We ran DFT (r2SCAN) on LaScZn$_{2}$In$_{2}$ in P3m1 and found that its elastic shear modulus is 48.8 GPa, its Young's modulus E is 118 GPa, its Poisson's ratio ν is 0.21, its D$_{calc}$ is 6.56 g/cc, its incompressibility K is 67.3 GPa and its universal elastic anisotropy (A$_{U}$) is 0.17.
We ran DFT (r2SCAN) on Hf2GaC in R-3m and found that its elastic shear modulus is 101 GPa, its Young's modulus E is 246 GPa, its Poisson's ratio ν is 0.22, its D$_{calc}$ is 11.3 g/cc, its incompressibility K is 146 GPa and its universal elastic anisotropy (A$_{U}$) is 0.60.
We ran DFT (r2SCAN) on ScZr$_{2}$Ru$_{4}$Al in R$\bar{3}$m and found that its elastic shear modulus is 81.3 GPa, its Young's modulus E is 213 GPa, its Poisson's ratio ν is 0.31, its D$_{calc}$ is 8.53 g/cc, its incompressibility K is 187 GPa and its universal elastic anisotropy (A$_{U}$) is 0.28.
When Y5PdAl4 in P4/mmm is calculated with DFT (r2SCAN), the elastic shear modulus is 35.7 GPa, the Young's modulus E is 91.6 GPa, the Poisson's ratio ν is 0.28, the D$_{calc}$ is 4.76 g/cc, the incompressibility K is 70.8 GPa and the universal elastic anisotropy (A$_{U}$) is 1.8.
We ran DFT (r2SCAN) on K$_{2}$B$_{12}$F$_{12}$ in C2/c and found that its elastic shear modulus is 8.7 GPa, its Young's modulus E is 22.1 GPa, its Poisson's ratio ν is 0.27, its D$_{calc}$ is 2.18 g/cc, its incompressibility K is 15.3 GPa and its universal elastic anisotropy (A$_{U}$) is 0.91.
We ran r2SCAN+rVV10 on MnSb$_{4}$S$_{7}$ in C2/m and found that its elastic shear modulus is 20.1 GPa, its Young's modulus E is 50.4 GPa, its Poisson's ratio ν is 0.25, its D$_{calc}$ is 4.49 g/cc, its incompressibility K is 29.5 GPa and its universal elastic anisotropy (A$_{U}$) is 2.1.
We ran DFT (r2SCAN) on NdMn$_{2}$Si$_{2}$ in I4/mmm and found that its elastic shear modulus is 69.3 GPa, its Young's modulus E is 166 GPa, its Poisson's ratio ν is 0.20, its D$_{calc}$ is 5.80 g/cc, its incompressibility K is 91.5 GPa and its universal elastic anisotropy (A$_{U}$) is 0.06.
We ran DFT (r2SCAN) on Mg3TiIr2 in Fd-3m and found that its elastic shear modulus is 58.2 GPa, its Young's modulus E is 149 GPa, its Poisson's ratio ν is 0.28, its D$_{calc}$ is 7.99 g/cc, its incompressibility K is 113 GPa and its universal elastic anisotropy (A$_{U}$) is 0.20.
We ran DFT (r2SCAN) on ScTiAu$_{4}$Al$_{2}$ in P4/mmm and found that its elastic shear modulus is 31.5 GPa, its Young's modulus E is 87.9 GPa, its Poisson's ratio ν is 0.40, its D$_{calc}$ is 11.4 g/cc, its incompressibility K is 142 GPa and its universal elastic anisotropy (A$_{U}$) is 3.5.
When TlSe-type TlS is calculated with r2SCAN+rVV10, the elastic shear modulus is 15.2 GPa, the Young's modulus E is 39.7 GPa, the Poisson's ratio ν is 0.30, the D$_{calc}$ is 7.61 g/cc, the incompressibility K is 32.8 GPa and the universal elastic anisotropy (A$_{U}$) is 0.89. In the lab, TlS (I4/mcm) shows a density of 7.62 g/cm³ (tetragonal) and a bulk modulus of 29 GPa (TlSe type (TlS I), polycrystal, 298 K, high-pressure X-ray diffraction).
We ran r2SCAN+rVV10 on K4AuBr3 in Cmmm and found that its elastic shear modulus is 8.5 GPa, its Young's modulus E is 21.8 GPa, its Poisson's ratio ν is 0.29, its D$_{calc}$ is 3.50 g/cc, its incompressibility K is 16.9 GPa and its universal elastic anisotropy (A$_{U}$) is 3.2.
We ran DFT (r2SCAN) on SrIr$_{3}$Si$_{2}$ in Imma and found that its elastic shear modulus is 99.7 GPa, its Young's modulus E is 254 GPa, its Poisson's ratio ν is 0.27, its D$_{calc}$ is 12 g/cc, its incompressibility K is 185 GPa and its universal elastic anisotropy (A$_{U}$) is 0.08.